Computed values

When Si<sub>0.56</sub>Zr<sub>0.23</sub>Sr<sub>0.16</sub>Mg<sub>0.05</sub>O<sub>0.65</sub>N<sub>0.76</sub> glass is calculated with r²SCAN+rVV10 (remark: a learned potential made the glass), the k<sub>min</sub>(300 K) in the Cahill-Pohl model is 1.1 W/(m·K), the Cahill-Pohl minimum thermal conductivity at high temperature is 1.3 W/(m·K), the longitudinal sound velocity is 6.43 km s⁻¹ and the S-wave velocity is 3.51 km s⁻¹.
We ran DFT-r2SCAN on amorphous Fe50Ni33P17 (remark: a learned potential made the glass) and found that its mass density is 7.61 g cm⁻³.
When amorphous Ge25Sb17Se44Te14 is calculated with r²SCAN+rVV10 (remark: a learned potential made the glass), the mass density is 4.98 g cm⁻³.
We ran DFT-HSE06 on interstitial Ti in amorphous ZrO2 (remark: this method missed its lab check; a learned potential made the glass) and found that its σ of the vertical level E − E<sub>V</sub> over sites, q = +4 → +3 is 0.23 eV, its σ of the vertical level E − E<sub>V</sub> over sites, q = +3 → +4 is 0.19 eV, its σ of the vertical level E − E<sub>V</sub> over sites, q = +2 → +3 is 0.30 eV and its σ of the vertical level E − E<sub>V</sub> over sites, q = +1 → +2 is 0.33 eV.
When Ge<sub>23</sub>Sb<sub>38</sub>S<sub>39</sub> glass (at.%) is calculated with r²SCAN+rVV10 (remark: a learned potential made the glass), the mass density is 4.597 g cm⁻³, the modulus of elasticity in tension is 30.324 GPa, the ⟨CN⟩ is 2.860, the mean bond length is 2.546 Å and the formation energy E<sub>f</sub> is -0.084 eV/atom.
When Ge<sub>35</sub>Te<sub>46</sub>Se<sub>19</sub> glass (at.%) is calculated with r²SCAN+rVV10 (remark: a learned potential made the glass; this method failed its lab check; its conductivities tend to be low), the Allen–Feldman thermal conductivity κ<sub>AF</sub> at T = 100 K is 0.126 W/(m·K), the Allen–Feldman thermal conductivity κ<sub>AF</sub> at T = 150 K is 0.131 W/(m·K), the Allen–Feldman thermal conductivity κ<sub>AF</sub> at T = 200 K is 0.134 W/(m·K), the Allen–Feldman thermal conductivity κ<sub>AF</sub> at T = 250 K is 0.135 W/(m·K), the Allen–Feldman thermal conductivity κ<sub>AF</sub> at T = 400 K is 0.136 W/(m·K) and the Allen–Feldman thermal conductivity κ<sub>AF</sub> at T = 500 K is 0.136 W/(m·K).
When SiO<sub>2</sub>–MgO glass (57 mol% SiO<sub>2</sub>, 43 mol% MgO) is calculated with r²SCAN+rVV10 (remark: a learned potential made the glass), the mass density is 2.671 g cm⁻³, the modulus of elasticity in tension is 90.072 GPa, the average cation coordination number is 4.323, the mean bond length is 1.814 Å and the formation energy E<sub>f</sub> is -2.979 eV/atom.
We ran r²SCAN+rVV10 on Al<sub>2</sub>O<sub>3</sub>–SiO<sub>2</sub>–P<sub>2</sub>O<sub>5</sub> glass (31.5 mol% Al<sub>2</sub>O<sub>3</sub>, 60.1 mol% SiO<sub>2</sub>, 8.4 mol% P<sub>2</sub>O<sub>5</sub>) (remark: a learned potential made the glass) and found that its high-frequency relative permittivity (ε<sub>∞</sub>) is 2.35 and its static dielectric constant ε<sub>0</sub> is 5.32.